compound  space group  case  functional  remark  result
LaY₂Co₄Pb₂  C2/m  -  PBEsol  doubtful: the average over energy may be far from the value at the Fermi level itself, and can even change the other way  D(E) averaged from about 0.2 eV below to about 0.2 eV above EF 0.925 states/eV per atom
C₂₈H₂₂O₂S₄  P2₁/c  -  rVV10  -  lowest optical phonon frequency at Γ (imaginary shown as negative) 18.04 cm-1
Ru₂Co₅  R3̄m  -  PBEsol  -  magnetization M 1.09 μB/atom
ordered Hg₀.₅Cd₀.₅Se₀.₅Te₀.₅  R3m  -  PBEsol  without LO-TO splitting  ω_max(Γ) 175 cm-1
Ti₅Fe₄Rh  P4/mmm  -  r2SCAN  doubtful  magnetization M 0.16 μB/atom
ZnGe₂O₅  P1̄  -  MACE-MPA-0+D3(BJ) (machine-learned potential)  -  compression modulus 93 GPa
CuSn4  P3121  -  r2SCAN+rVV10  -  computed energy gap 0.00 eV
RuNi₃Cu₄  P4̄m2  -  LDA  -  magnetization M 0.00 μB/atom
SiP2O6F2  P-3  +1.5% biaxial strain in the (0001) plane, other dimensions held  r2SCAN+D3(BJ)  -  total energy per atom referenced to zero strain 1.658 meV/atom; average of the two in-plane principal stresses (tension taken as positive) 2.363 GPa
CrMnSb2O8  Cmmm  +2.25% shear strain between [010] and [100]  PBEsol  -  D(E) averaged from about 0.4 eV below to about 0.4 eV above EF 0.248 states/eV per atom; spin polarisation near the Fermi level 58.66 %; maximum site-projected spin moment 3.046 Bohr magnetons; total energy per atom referenced to zero strain 0.677 meV/atom; shear stress τ 0.902 GPa
PbTe  P6₃/mmc  +2% [0001] uniaxial strain, lateral dimensions fixed  MACE-MPA-0 (machine-learned potential)  -  total energy per atom referenced to zero strain 2.954 meV/atom; uniaxial stress σ (positive in tension) 1.308 GPa
MnAu2Ga  Pmmm  -  HSE06  -  magnetization M 0.00 μB/atom
NbW₂Mo₄  C2/m  under uniaxial strain of -0.8% in the [001] direction  PET-MAD-S 1.6 (machine-learned potential)  -  V/N 16.0 Å3/atom
Mg2SiSe4  Fd-3m  -  LDA  -  compression modulus 67 GPa
YInHf₂O₇  Imma  -  HISS  doubtful  hole effective mass (harmonic mean over directions) 1.170 m₀
PdPtGe  P6₃mc  (0001) biaxial strain, ε = +1.2%  r2SCAN  -  strain component in the direction normal to (0001) -1.844 %